| Crystal | Symmetry | Case | Functional | Remark | Result |
|---|---|---|---|---|---|
| hydroxylated α-cristobalite SiO2(101) (single silanols, 4.9 OH/nm²) | - | Hf atom (in Cl2HHfSe; bonded to 2 Cl and Se, and to 2 O of the surface) of the adsorbed product of the step O-HfCl3* + H2Se → O-HfCl2(SeH)* + HCl (earlier: HfCl4 binds at O-H and loses Cl as HCl), adsorbed at an areal density of 0.61/nm² | r²SCAN on r²SCAN+rVV10 geometries | the product may have lower forms | Bader charge of Hf (ground state) 2.39 e; Bader charge of Hf (with the core hole, counting its charge) 2.38 e; adsorbate's gain of Bader electrons with the core hole (which overstates the charge transfer) 0.29 |
| bare monoclinic HfO2(-111) | - | surface Hf atom (bonded to 6 O, and to O of the adsorbate; 0.8 Å below the adsorbate-free surface's top heavy atom; one of 2 alike) beside reacted H2O2 (split into HO2 (on Hf) and H (on O)), coverage 0.76 per nm² | r²SCAN on r²SCAN+rVV10 geometries | other products may be lower | Bader charge of Hf (ground state) 2.64 e; Bader charge of Hf (with the core hole, counting its charge) 2.79 e; range of the initial-state Hf 4f7/2 shifts over the like atoms (highest less lowest) 0.17 eV |
| ordered Hf0.5Zr0.5O2 | Pc, #7 | C–C complex (C(O)–C(O)), polar o-phase, Hf/Zr on alternating (001) planes, q = +2, at sites O (2 Hf at 2.04–2.13 Å, 1 Zr at 2.17 Å) and O (2 Hf at 2.04–2.14 Å, 1 Zr at 2.17 Å) | r2SCAN | leaves out electrons in basins with no nucleus | Bader charge of Hf (one atom 2.1 Å from the defect's centre) 2.54 e; Bader charge of O (one atom 2.5 Å from the defect's centre) -1.31 e; Bader charge of Hf (one atom 2.5 Å from the defect's centre) 2.61 e; Bader charge of Zr (one atom 2.6 Å from the defect's centre) 2.62 e; Bader charge of O (one atom 2.6 Å from the defect's centre) -1.32 e; Bader charge of O (one atom 2.7 Å from the defect's centre) -1.31 e |